Computed values

We ran r2SCAN+D3(BJ)-ATM on Fr6O2IBr in P-6m2 and found that its mean high-frequency relative permittivity is 3.435 and its orientationally averaged refractive index in the long-wavelength limit is 1.853. We ran r2SCAN+D3(BJ)-ATM+SOC on Ti4IrPt in P4/mmm and found that its E_form is -0.8 eV per atom. When MnNi2Al in Fm-3m is calculated with MACE-MPA-0 (machine-learned potential) (remark: without LO-TO splitting), the highest optical phonon frequency at Γ is 311 1/cm. When Ti3TaMoAl in I4/mmm is calculated with optB86b-vdW, the E_form is -0.1 eV per atom. When CuAuZnGeTe4 in I-4 is calculated with hybrid DFT (HSE06), the cell volume per atom is 29 A^3/atom. When CdHgZn2S4 in Cm (under an applied pressure of 2 GPa) is calculated with Stillinger-Weber (force field) (remark: without LO-TO splitting), the highest optical phonon frequency at Γ is 461 1/cm. When Mg2Ni in C2/m is calculated with hybrid DFT (HSE06), the density of electronic states g(E) within roughly 0.4 eV on either side of the Fermi level is 0.386 states/eV per atom and the highest Gamma-point phonon wavenumber of the calculated cell is 303.3 1/cm. When LaWN3 in P21/m is calculated with DFT (r2SCAN), the ρ is 7.207 g/cm³, the average nearest-neighbor distance ⟨d_NN⟩ is 1.987 Å, the unit-cell edge length a is 5.836 Å, the lattice constant b is 3.931 Å, the c-axis length is 7.735 Å and the interaxial angle β in the conventional cell is 108.7 deg. We ran DFT (r2SCAN) on Ba2Ga2Al2Se3S5 in P1 and found that its m_e* is 0.38 mₑ. We ran r2SCAN+SOC on WMoC in P-3m1 and found that its cell volume per atom is 12 A^3/atom. We ran DFT (r2SCAN) on BaMgTeSe in Pm and found that its cell volume per atom is 31 A^3/atom. When SrYAl4 in F-43m is calculated with DFT (PBEsol), the E_form is -0.4 eV per atom.